Q: What does transition-state theory on r²SCAN+rVV10 give for bis(ethylcyclopentadienyl)ruthenium adsorbed on a full inhibitor layer of trimethoxy(phenyl)silane (bound by SiPh(OMe)3 + H* → SiC8H11O2* + CH4O; 2.1 per nm²) on amorphous SiO2 with 4.1 OH per nm² (1.45 nm² cell, gas at 10 Pa) (remark: not checked against measurements; one patch of a glass that a learned potential made; the slab has a lower form; with estimated vibrations)?
A: The log10 of the equilibrium fractional coverage by the intact molecule, ignoring reactions (250 °C) is -8.1.

Q: What does transition-state theory on r²SCAN+rVV10 give for iodoethane adsorbed on non-crystalline Si₃N₄ with 4.3 surface NH₂ and 4.3 surface NH per square nanometer (1.16 nm² supercell, gas pressure 10 Pa) (remark: not checked against measurements; one patch of a glass that a learned potential made; the slab has a lower form)?
A: The log10 of the equilibrium fractional coverage by the intact molecule, ignoring reactions (250 °C) is -7.4.